At the r²SCAN+rVV10 level, In-doped wurtzite GaN with In on 8.33% of cation sites ((0001) layer under equibiaxial strain of +1%, one Ga$_{44}$In$_4$N$_{48}$ special quasi-random cell, domain-wall-free polarity inversion through the h-BN-like layered structure) shows an anion switching displacement relative to the cations (mean) of 1.250 Å and an effective anion charge averaged over the switching path of -3.00 e.
At the r²SCAN+rVV10 level, Pca2₁ HfO$_2$ with 12.5% Ce on the cation sites ((111)-oriented film at 0% epitaxial strain, biaxial, one Hf$_{28}$Ce$_4$O$_{64}$ special quasirandom structure, uniform switching in which polar layers become spacers and vice versa) shows an anion switching displacement relative to the cations (mean) of 0.537 Å and an effective anion charge averaged over the switching path of -1.93 e.
At the r²SCAN+rVV10 level, polar orthorhombic (Pca21) HfO2 with Y on 6.25% of the cation sites and compensating vacancies on 1.56% of the O sites ((001) film at -3% biaxial strain, one quasi-random Hf30Y2O63 cell, uniform polarization reversal with the polar and spacer layers swapping roles) shows an anion switching displacement relative to the cations (mean) of 0.576 Å and an effective anion charge averaged over the switching path of -2.05 e.
According to r²SCAN+rVV10, polar orthorhombic (Pca21) HfO2 with Mg on 3.12% of the cation sites and Ta on 6.25% of the cation sites (stress-free, one quasi-random Hf29Ta2MgO64 cell, uniform polarization reversal through the tetragonal structure) has an anion switching displacement relative to the cations (mean) of 0.567 Å and an effective anion charge averaged over the switching path of -1.96 e.